Formula & Symmetry & Case & Functional & Remark & Result \\
\hline
CoNi2Al4 & R-3m & (0001) surface, 19.4 Å film & PBEsol & - & density of states within about 0.2 eV of the Fermi level 0.225 states/eV per atom \\
AuCuIn$_4$ & P4/mmm & (101)-oriented surface, 7.4 Å film & PBEsol & doubtful & density of states within about 0.2 eV of the Fermi level 0.483 states/eV per atom \\
Nb$_4$InC$_2$P & P$\bar{6}$m2 & - & PBEsol & - & density of states within about 0.2 eV of the Fermi level 0.421 states/eV per atom; shear modulus (Hill average) 115.0 GPa; Young's modulus (Hill average) 287.9 GPa; elastic constant C11 327.2 GPa; elastic constant C12 87.85 GPa; elastic constant C13 151.3 GPa \\
WPt$_4$ & I4/m & (110)-oriented surface, 8.8 Å film & r2SCAN+D3(BJ)-ATM+SOC & - & density of states within about 0.2 eV of the Fermi level 0.815 states/eV per atom \\
Ti$_4$MoCo$_3$ & P4/mmm & (110)-oriented surface, 8.5 Å film & HSE06 & - & density of states within about 0.2 eV of the Fermi level 0.445 states/eV per atom \\
GeTe & - & (100) film, about 12 Å thick, with Cd for the outermost Ge & MS2 & - & density of states within about 0.2 eV of the Fermi level 0.305 states/eV per atom \\
Ag$_4$CuIn & Amm2 & (010)-oriented surface, 8.8 Å film & PBEsol & doubtful & density of states within about 0.2 eV of the Fermi level 0.399 states/eV per atom \\
Ni$_5$Ga$_6$ & Immm & (001)-oriented surface, 17.8 Å film & r²SCAN & - & density of states within about 0.2 eV of the Fermi level 0.418 states/eV per atom \\
MgSc$_2$Pd$_3$ & P4/mmm & - & BLYP & - & density of states within about 0.2 eV of the Fermi level 0.525 states/eV per atom \\
BaMgAu & P$\bar{6}$2m & - & r²SCAN & - & density of states within about 0.2 eV of the Fermi level 0.733 states/eV per atom \\
Co$_4$PtNi$_8$ & C2/m & (001)-oriented surface, 10.2 Å film & r²SCAN & - & density of states within about 0.2 eV of the Fermi level 1.003 states/eV per atom; spin polarisation near the Fermi level -66.84 %; largest spin moment on one atom 2.192 μB \\
CaIr2B2 & Fddd & (010) surface, 4.6 Å film & rMS-RPBEl & doubtful & density of states within about 0.2 eV of the Fermi level 0.356 states/eV per atom \\
Mg$_3$ZnIn & C2/m & (110)-oriented surface, 8.1 Å film & LDA & doubtful & density of states within about 0.2 eV of the Fermi level 0.353 states/eV per atom \\
Mg$_4$Pt$_5$Cu & P4/mmm & (110)-oriented surface, 8.3 Å film & r²SCAN & doubtful & density of states within about 0.2 eV of the Fermi level 0.341 states/eV per atom \\
Ni$_6$Zn$_2$Ge & - & (10-10) film, about 12 Å thick (on the ordered crystal's own axes), with Pd for the outermost Ni & r²SCAN & - & density of states within about 0.2 eV of the Fermi level 0.664 states/eV per atom \\
Mn$_3$Ga & - & (10-10) film, about 9 Å thick & HSE06 & not the ground state; doubtful: the result may owe much to the strain of another method's geometry & density of states within about 0.2 eV of the Fermi level 0.392 states/eV per atom; spin polarisation near the Fermi level -30.37 % \\
V$_4$FeGe$_3$ & I4/mcm & (101)-oriented surface, 8.5 Å film & r2SCAN+rVV10 & doubtful & density of states within about 0.2 eV of the Fermi level 0.572 states/eV per atom; spin polarisation near the Fermi level -4.96 %; largest spin moment on one atom 2.917 μB \\
LaGa$_3$ & C2/m & - & BEEF-vdW & - & density of states within about 0.2 eV of the Fermi level 0.268 states/eV per atom \\
BaPt2Sb2 & C2/m & (110) surface, 19.1 Å film & r2SCAN+rVV10+SOC & - & density of states within about 0.2 eV of the Fermi level 0.484 states/eV per atom \\
NbNi$_3$ & P6$_3$/mmc & (10$\bar{1}$0)-oriented surface, 8.8 Å film & r²SCAN & - & density of states within about 0.2 eV of the Fermi level 0.485 states/eV per atom \\
Hf$_2$Au$_3$ & I4/mmm & (110)-oriented surface, 4.9 Å film & HISS & - & density of states within about 0.2 eV of the Fermi level 0.531 states/eV per atom \\
Zr$_4$CN$_3$ & P4/mmm & (110)-oriented surface, 4.6 Å film & rVV10 & - & density of states within about 0.2 eV of the Fermi level 0.482 states/eV per atom \\
AgCuZn2 & I-4m2 & (100) surface, 3.7 Å film & PBEsol & doubtful & density of states within about 0.2 eV of the Fermi level 0.438 states/eV per atom \\
BaCu2Al & Pmmn & (010) surface, 13.9 Å film & r²SCAN & doubtful & density of states within about 0.2 eV of the Fermi level 0.550 states/eV per atom \\